Computed values

Formula	Symmetry	Case	Theory	Remark	Result
monoclinic zirconium oxide	P2$_{1}$/c	Te at the O position (Te$_{\mathrm{O}}$), O site type: 3 × Zr at mean 2.09 Å, spin polarization 0 μB at q = 0 and 1 μB at q = -1	HISS	-	generalized coordinate change ΔQ, charge states 0/-1 1.93 amu^½ Å; peak atomic displacement for the 0/-1 charge-state pair 0.18 Å
monoclinic HfO2	P21/c	P on O's site, on the O site with 4 Hf neighbours at a mean 2.20 Å, net spin 1 μB at charge +4 and 0 μB at charge +3	HSE06	it has rearranged away from the named sites; one charge is never the lowest (negative U)	generalized coordinate change ΔQ, charge states +4/+3 2.51 amu^½ Å; peak atomic displacement for the +4/+3 charge-state pair 0.12 Å
β-trisilicon tetranitride	-	Rh at the Si position (Rh$_{\mathrm{Si}}$), total spin moment of 1 μB in the 0 charge state and 2 μB in the -1 charge state	HSE06	-	generalized coordinate change ΔQ, charge states 0/-1 1.42 amu^½ Å; peak atomic displacement for the 0/-1 charge-state pair 0.15 Å
wurtzite gallium(III) nitride	-	Cu at the Ga position (Cu$_{\mathrm{Ga}}$), total spin moment of 1 μB in the -1 charge state and 0 μB in the -2 charge state	HSE06	-	generalized coordinate change ΔQ, charge states -1/-2 1.05 amu^½ Å; peak atomic displacement for the -1/-2 charge-state pair 0.14 Å
diamond cubic elemental silicon	Fd-3m	Tc in an interstitial position (Tc$_{\mathrm{i}}$), total spin moment of 1 μB in the 0 charge state and 2 μB in the -1 charge state	HSE06	-	generalized coordinate change ΔQ, charge states 0/-1 0.43 amu^½ Å; peak atomic displacement for the 0/-1 charge-state pair 0.02 Å
alpha-quartz SiO2	P3221	interstitial Pt, net spin 0 μB at charge +2 and 1 μB at charge +1	DD-r²SCAN	-	generalized coordinate change ΔQ, charge states +2/+1 6.20 amu^½ Å; peak atomic displacement for the +2/+1 charge-state pair 0.46 Å
beta-gallia	-	C at the O position (C$_{\mathrm{O}}$), at the O site with 3 Ga neighbors (average distance 1.91 Å), spin moment 0 μB in the +2 charge state and 1 μB in the +1 charge state, with the +1 charge state in a metastable structure	DD-r²SCAN	one charge is never the lowest (negative U)	generalized coordinate change ΔQ, charge states +2/+1 2.85 amu^½ Å; peak atomic displacement for the +2/+1 charge-state pair 0.18 Å
4H-carborundum	-	Cd at the Si position (Cd$_{\mathrm{Si}}$), at the h site of Si, total magnetic moment 1 μ_B for q = -1 and 0 μ_B for q = -2	r²SCAN	-	generalized coordinate change ΔQ, charge states -1/-2 0.64 amu^½ Å; peak atomic displacement for the -1/-2 charge-state pair 0.05 Å